We ran r2SCAN+rVV10 on single Li atom on free-standing monolayer 1H-WSe2 with a V_WSe3 vacancy complex (one W and three neighbouring Se, cut from the upper face) (remark: not checked against measurements; leaving the opening costs more) and found that its through-layer migration barrier for an atom landing on the upper face, relative to its landing site is 0.25 eV and its bottom-to-top penetration barrier (Eb) from the as-landed adsorbed state is 0.16 eV.
When one Re atom on free-standing graphene with a six-atom hole (one ring) is calculated with r2SCAN+rVV10 (remark: not checked against measurements; the atom falls into the opening, which then holds it; leaving the opening costs more), the barrier to cross the sheet from its landing position is 0.00 eV.
We ran RPBE on r2SCAN+rVV10 geometries on one lead atom on an unsupported 1H-WS2 monolayer with two neighbouring columns of sulfur removed (remark: not checked against measurements) and found that its barrier to cross the sheet from its landing position is 5.02 eV.
When single Zr atom on defective monolayer h-BN (divacancy, free-standing) is calculated with r2SCAN+rVV10 (remark: not checked against measurements; an electronic state is unsure; leaving the opening costs more), the barrier to cross the sheet from its landing position is 1.37 eV.
We ran rev-vdW-DF2 on r2SCAN+rVV10 geometries on 1T-TiS2 monolayer, free-standing, with one top-side S point vacancy and one Pt atom (remark: not checked against measurements) and found that its through-layer migration barrier for an atom landing on the upper face, relative to its landing site is 1.82 eV and its bottom-to-top penetration barrier (Eb) from the as-landed adsorbed state is 1.37 eV.
When one Ga atom on free-standing monolayer 1T-SnS2 with two S vacancies, one in each face and as close as they can be is calculated with rev-vdW-DF2 on r2SCAN+rVV10 geometries (remark: not checked against measurements; may not be converged), the barrier to cross the sheet from its landing position is 0.99 eV.
When 1T-ZrS2 monolayer, free-standing, with one top-side S point vacancy and one Ir atom is calculated with HSE06+rVV10 on r2SCAN+rVV10 geometries (remark: not checked against measurements), the through-layer migration barrier for an atom landing on the upper face, relative to its landing site is 1.36 eV and the bottom-to-top penetration barrier (Eb) from the as-landed adsorbed state is 2.01 eV.
We ran r2SCAN+rVV10 on W adatom on free-standing 1H-MoSe2 monolayer with a Mo monovacancy (remark: not checked against measurements; the atom falls into the opening, which then holds it; a hop in from further out wasn't calculated; leaving the opening costs more) and found that its barrier to cross the sheet from its landing position is 0.00 eV.
We ran HSE06+rVV10 on r2SCAN+rVV10 geometries on one Ir atom on free-standing graphene with a Stone-Wales defect (remark: not checked against measurements; the atom heals the defect; the highest hop lies on one face, not in the crossing) and found that its barrier to cross the sheet from its landing position is 2.05 eV.
We ran RPBE on r2SCAN+rVV10 geometries on one Hf atom on a perfect, vacancy-free 1T-HfSe2 ML sheet (freestanding) (remark: not checked against measurements; assumes that the spin changes freely) and found that its barrier to cross the sheet from its landing position is 1.52 eV.
We ran rev-vdW-DF2 on r2SCAN+rVV10 geometries on Fe adatom on free-standing DV-graphene with 4 rim C atoms exchanged for O (remark: not checked against measurements; a lower path may be missing; a trap on the path costs more to leave; assumes that the spin changes freely) and found that its barrier to cross the sheet from its landing position is 0.73 eV.
We ran RPBE on r2SCAN+rVV10 geometries on one Ti atom on free-standing pristine monolayer 1H-WSe2, at 6% biaxial tension (remark: not checked against measurements; may not be converged; a trap on the path costs more to leave; the highest hop lies on one face, not in the crossing; assumes that the spin changes freely) and found that its barrier to cross the sheet from its landing position is 0.44 eV.
We ran HSE06+rVV10 on r2SCAN+rVV10 geometries on one Co atom on a perfect, vacancy-free 1T-SnS2 ML sheet (freestanding) (remark: not checked against measurements) and found that its barrier to cross the sheet from its landing position is 2.33 eV.
When single Mo atom on freestanding graphene with a divacancy reconstructed into three pentagons and three heptagons is calculated with rev-vdW-DF2 on r2SCAN+rVV10 geometries (remark: not checked against measurements; the saddle is unconfirmed), the barrier to cross the sheet from its landing position is 3.11 eV.
We ran rev-vdW-DF2 on Pb adatom on free-standing 1H-TaS2 monolayer with a Ta monovacancy (remark: not checked against measurements) and found that its barrier to cross the sheet from its landing position is 0.90 eV.
We ran rev-vdW-DF2 on one Ta atom on suspended single-layer 1H-NbS2 with two vertically aligned S vacancies, one per face (remark: not checked against measurements; a trap on the path costs more to leave) and found that its barrier to cross the sheet from its landing position is 1.34 eV.
We ran rev-vdW-DF2 on r2SCAN+rVV10 geometries on single Pd atom on defective monolayer h-BN (free-standing, single B vacancy) (remark: not checked against measurements; leaving the opening costs more) and found that its barrier to cross the sheet from its landing position is 1.55 eV.
We ran RPBE on r2SCAN+rVV10 geometries on one Fe atom on a perfect, vacancy-free 1T-PtSe2 ML sheet (freestanding) (remark: not checked against measurements; may not be converged; a trap on the path costs more to leave) and found that its barrier to cross the sheet from its landing position is 0.13 eV.
We ran rev-vdW-DF2 on r2SCAN+rVV10 geometries on one K atom on free-standing monolayer 1H-MoSe2 with two Se vacancies, one in each face and as close as they can be (remark: not checked against measurements; the highest hop lies on one face, not in the crossing; assumes that the spin changes freely) and found that its barrier to cross the sheet from its landing position is 5.16 eV.
We ran rev-vdW-DF2 on r2SCAN+rVV10 geometries on single K atom on freestanding monolayer h-BN with a tetravacancy (one B and its three nearest neighbours missing) (remark: not checked against measurements) and found that its barrier to cross the sheet from its landing position is 2.65 eV.
We ran HSE06+rVV10 on r2SCAN+rVV10 geometries on one In atom on free-standing monolayer 1T-TiS2 with two S vacancies, one in each face and as close as they can be (remark: not checked against measurements; the empty opening is metastable; assumes that the spin changes freely) and found that its barrier to cross the sheet from its landing position is 1.72 eV.
When single Li atom on defective monolayer h-BN (free-standing, single B vacancy) is calculated with RPBE on r2SCAN+rVV10 geometries (remark: not checked against measurements; leaving the opening costs more), the barrier to cross the sheet from its landing position is 1.45 eV.
We ran rev-vdW-DF2 on r2SCAN+rVV10 geometries on Li/1H-MoSe2 monolayer with one upper-face Se monovacancy (one Li atom, no substrate) (remark: not checked against measurements; the top is a crossing of two electronic states) and found that its through-layer migration barrier for an atom landing on the upper face, relative to its landing site is 3.79 eV and its bottom-to-top penetration barrier (Eb) from the as-landed adsorbed state is 3.42 eV.
When single Nb atom on free-standing monolayer 1H-WS2 with a V_WS3 vacancy complex (one W and three neighbouring S, cut from the upper face) is calculated with RPBE on r2SCAN+rVV10 geometries (remark: not checked against measurements; leaving the opening costs more; this method shows no barrier at that structure), the through-layer migration barrier for an atom landing on the upper face, relative to its landing site is -0.01 eV.
When one Fe adatom on free-standing monolayer 1H-MoS2 with one Mo replaced by Re is calculated with rev-vdW-DF2 on r2SCAN+rVV10 geometries (remark: not checked against measurements), the barrier to cross the sheet from its landing position is 1.85 eV.
We ran RPBE on r2SCAN+rVV10 geometries on single Bi atom on defective monolayer h-BN (free-standing, single B vacancy) (remark: not checked against measurements; the saddle is unconfirmed; assumes that the spin changes freely) and found that its barrier to cross the sheet from its landing position is 6.50 eV.
When 1T-PtS2 monolayer, free-standing, with one top-side S point vacancy and one Mo atom is calculated with RPBE on r2SCAN+rVV10 geometries (remark: not checked against measurements; a trap on the path costs more to leave; from below, a trap on the path costs more to leave; assumes that the spin changes freely; leaving the opening costs more), the through-layer migration barrier for an atom landing on the upper face, relative to its landing site is 1.36 eV and the bottom-to-top penetration barrier (Eb) from the as-landed adsorbed state is 1.12 eV.
We ran HSE06+rVV10 on r2SCAN+rVV10 geometries on one Sr atom on free-standing graphene with a divacancy whose 4 rim atoms each carry one H (remark: not checked against measurements) and found that its barrier to cross the sheet from its landing position is 3.64 eV and its activation energy for penetration of the sheet from its lowest-energy site is 3.69 eV.
When one Ag atom on a perfect, vacancy-free 1T-SnS2 ML sheet (freestanding) is calculated with r2SCAN+rVV10 (remark: not checked against measurements), the barrier to cross the sheet from its landing position is 2.78 eV.
When one Bi atom on suspended single-layer 1H-MoTe2 with two vertically aligned Te vacancies, one per face is calculated with HSE06+rVV10 on r2SCAN+rVV10 geometries (remark: not checked against measurements; leaving the opening costs more), the barrier to cross the sheet from its landing position is 0.20 eV.
We ran HSE06+rVV10 on r2SCAN+rVV10 geometries on one Zr atom on a perfect, vacancy-free 1T-PtS2 ML sheet (freestanding) (remark: not checked against measurements; a trap on the path costs more to leave) and found that its barrier to cross the sheet from its landing position is 0.85 eV.
When one Bi atom on free-standing graphene with a divacancy whose 4 rim atoms each carry one H is calculated with rev-vdW-DF2 on r2SCAN+rVV10 geometries (remark: not checked against measurements), the barrier to cross the sheet from its landing position is 3.60 eV.